Simulation summary

SrCaSn (F-43m) was studied in DFT (r2SCAN), where its electron effective mass equals 0.48 electron masses.